First-principles data

## ordered RuGe₀.₂₅Si₀.₇₅ (#146)
PET-MAD-S 1.6+D3(BJ) (machine-learned potential) results
volume: 13 Å³/atom

## NiHf₃ (#194), under an applied pressure of 5 GPa
DFT-PBEsol results
volume: 18 Å³/atom

## ordered K₀.₅Na₀.₅Cl (#164)
DFT-PBE results
hole effective mass m_h* harmonically averaged over directions: 1.528 m_0

## HfZnP₂ (#160)
PET-MAD-S 1.6 (machine-learned potential) results
second-order elastic constant C44: 9.16 GPa
ν_H: 0.382
v_L (polycrystal): 4.084 km/s
transverse acoustic velocity v_T in polycrystalline form: 1.783 km/s
Θ_D (elastic): 212.2 K

## MgCu2O3 (Pmmn), +3% biaxial strain in the (001) plane, other dimensions held
DFT-PBE results
DOS near E_F (about ±0.4 eV): 0.372 states/eV per atom

## MoP (#187)
DFT (LDA) results
DOS near E_F (about ±0.2 eV): 0.410 states/eV per atom
Fermi velocity averaged over the Fermi surface: 5.995 10⁵ m/s

## Ga3P2As (P3m1), -1.6% biaxial strain in the (0001) plane
GW (G0W0 from PBE) results
computed direct band gap: 1.926 eV

## GaFeO₃ (#155)
MACE-MPA-0 (machine-learned potential) results
volume: 10 Å³/atom